First-principles data

| Crystal | Space group | System | Method | Remark | Result |
|---|---|---|---|---|---|
| LiAlS2 | P3m1, no. 156 | (0001) in-plane biaxial strain of -1.5% | GGA-PBEsol | - | strain-induced change in total energy 3.307 meV per atom; mean in-plane stress σ_∥ (positive = tensile) -1.731 GPa |
| Na2MnZnSb2 | P-4m2, no. 115 | ε_biax = +3% in the (001) plane, all other strains zero | SevenNet-0 (machine-learned potential) | - | strain-induced change in total energy 7.518 meV per atom; mean in-plane stress σ_∥ (positive = tensile) 1.475 GPa |
| antifluorite Be2Si | - | (001) in-plane biaxial strain of -0.5% | SevenNet-l3i5 (machine-learned potential) | - | strain-induced change in total energy 0.100 meV per atom; mean in-plane stress σ_∥ (positive = tensile) -0.259 GPa |
| Mg2Pt | P6222, no. 180 | (10-10) in-plane biaxial strain of +2% | PET-OMat-S (machine-learned potential) | - | strain-induced change in total energy 6.453 meV per atom; mean in-plane stress σ_∥ (positive = tensile) 2.633 GPa |
| P2Se3 | - | ultrathin sheet, in-plane uniaxial ε = +1%, ⊥ shortest lattice translation | GGA-PBEsol | - | strain-induced change in total energy 0.552 meV per atom; uniaxial stress as force per unit width (positive for tension) 0.387 N/m |
| Sn3SiSe8 | P-3m1 | -2.25% biaxial strain in the (0001) plane | PBE+D3(BJ) | - | strain-induced change in total energy 10.78 meV per atom; mean in-plane stress σ_∥ (positive = tensile) -3.212 GPa |
| In3GaP2As2 | Cm | -1.6% biaxial strain in the (010) plane | MACE-MPA-0 (machine-learned potential) | - | strain-induced change in total energy 4.938 meV per atom; mean in-plane stress σ_∥ (positive = tensile) -1.883 GPa |
| 15R-ZnS | - | uniaxial strain ∥ [1-100]: +0.5% | GGA-PBE | - | strain-induced change in total energy 0.097 meV per atom; uniaxial stress (+ tensile, − compressive) 0.441 GPa |
| WMoS3Se | P3m1 | +2.25% shear strain between [1-100] and [11-20] | PBE+D3(BJ) | - | strain-induced change in total energy 2.551 meV per atom; shear stress 2.023 GPa |
| alpha-Rh2O3 | - | (10-10) in-plane biaxial strain of +1.5% | GGA-PBEsol | doubtful | strain-induced change in total energy 4.377 meV per atom |
| ordered Sn0.125Ge0.125Si0.75 | P-42m, no. 111 | +2.25% strain along the [110] axis, no transverse cell relaxation | PW91 | - | strain-induced change in total energy 5.187 meV per atom; uniaxial stress (+ tensile, − compressive) 3.226 GPa |
| Al3P2As | P3m1 | +0.5% uniaxial strain along [0001] | GGA-PBE | - | strain-induced change in total energy 0.253 meV per atom; uniaxial stress (+ tensile, − compressive) 0.735 GPa |
| antiperovskite Ca3SnO | Pm-3m, no. 221 | uniaxial strain ∥ [001]: +2.25% | DFT-LDA | - | strain-induced change in total energy 3.621 meV per atom; uniaxial stress (+ tensile, − compressive) 2.374 GPa |
| LaTaN2O | Fmmm, no. 69 | uniaxial strain ∥ [010]: +1% | r²SCAN | - | strain-induced change in total energy 1.198 meV per atom; uniaxial stress (+ tensile, − compressive) 3.121 GPa |
| Fe2GaO4 | Imma, no. 74 | (100) in-plane biaxial strain of +1% | MACE-MPA-0 (machine-learned potential) | - | strain-induced change in total energy 1.563 meV per atom; mean in-plane stress σ_∥ (positive = tensile) 2.220 GPa |
| NaLiTa2O6 | R3, no. 146 | uniaxial strain ∥ [0001]: -1.5% | MACE-MPA-0 (machine-learned potential) | - | strain-induced change in total energy 1.463 meV per atom; uniaxial stress (+ tensile, − compressive) -2.658 GPa |